First-principles data

Within transition-state theory on ωB97M-V//r2SCAN+rVV10, AlCl3 adsorbed on methylated amorphous SiO2 (a model of SiOCH), with 2.8 Si-CH3 and 1.4 OH per nm² (1.45 nm² cell) (remark: not checked against measurements; one patch of a glass that a learned potential made; the slab may have a lower form) is found to have an E_a(molecular desorption, 250 °C) in the Arrhenius rate law of 1.34 eV, a log10 of the rate coefficient for molecular desorption in s⁻¹ at 150 °C of 1.0, a log10 of the rate coefficient for molecular desorption in s⁻¹ at 250 °C of 4.1, a log10 of the rate coefficient for molecular desorption in s⁻¹ at 350 °C of 6.1 and a log10 of the rate coefficient for molecular desorption in s⁻¹ at 450 °C of 7.6.
Within transition-state theory on rev-vdW-DF2//r2SCAN+rVV10, methoxo(methyl)bis(methylcyclopentadienyl)hafnium adsorbed on a full inhibitor layer of acetylacetone (enol) (bound by Hacac + OH* → C5H7O2* + H2O; 3.3 per nm²), less one molecule per cell, on amorphous HfO2 with 6.7 OH per nm² (1.19 nm² cell) (remark: not checked against measurements; one patch of a glass that a learned potential made; with estimated vibrations) is found to have an E_a(molecular desorption, 250 °C) in the Arrhenius rate law of 0.64 eV, a log10 of the rate coefficient for molecular desorption in s⁻¹ at 150 °C of 11.1 and a log10 of the rate coefficient for molecular desorption in s⁻¹ at 250 °C of 12.6.
Within transition-state theory on HSE06-D3(BJ)//r2SCAN+rVV10, bis(ethylbenzene)molybdenum adsorbed on a full inhibitor layer of acetylacetone (enol) (bound by Hacac + NH2* → C5H7O2* + NH3; 3.4 per nm²) on a-Si₃N₄ surface bearing 4.3 NH₂ groups and 4.3 NH groups per nm² (in-plane cell area 1.16 nm²) (remark: not checked against measurements; one patch of a glass that a learned potential made; the slab has a lower form; with estimated vibrations) is found to have an E_a(molecular desorption, 250 °C) in the Arrhenius rate law of 0.72 eV, a log10 of the rate coefficient for molecular desorption in s⁻¹ at 150 °C of 9.8, a log10 of the rate coefficient for molecular desorption in s⁻¹ at 250 °C of 11.5 and a log10 of the rate coefficient for molecular desorption in s⁻¹ at 350 °C of 12.6.
Tetrakis(dimethylamido)zirconium adsorbed on a full inhibitor layer of (dimethylamino)trimethylsilane (bound by SiMe3(NMe2) → SiC5H14N* + ½ H2; 2.0 per nm²), less one molecule per cell, on W(110) (clean surface) (in-plane cell area 1.48 nm²) was studied in transition-state theory on optB88-vdW//r2SCAN+rVV10 (remark: not checked against measurements; with estimated vibrations), where its E_a(molecular desorption, 250 °C) in the Arrhenius rate law equals 1.96 eV, its log10 of the rate coefficient for molecular desorption in s⁻¹ at 150 °C equals 0.7, its log10 of the rate coefficient for molecular desorption in s⁻¹ at 250 °C equals 5.2 and its log10 of the rate coefficient for molecular desorption in s⁻¹ at 350 °C equals 8.2.
(cyclopentadienyl)tris(dimethylamido)hafnium adsorbed on a full inhibitor layer of thiophene (bound by thiophene → C4H4S*; 2.5 per nm²) on Ru(0001) (clean surface) (in-plane cell area 1.57 nm²) was studied in transition-state theory on rev-vdW-DF2//r2SCAN+rVV10 (remark: not checked against measurements; with estimated vibrations), where its E_a(molecular desorption, 250 °C) in the Arrhenius rate law equals 0.72 eV, its log10 of the rate coefficient for molecular desorption in s⁻¹ at 150 °C equals 10.5 and its log10 of the rate coefficient for molecular desorption in s⁻¹ at 250 °C equals 12.1.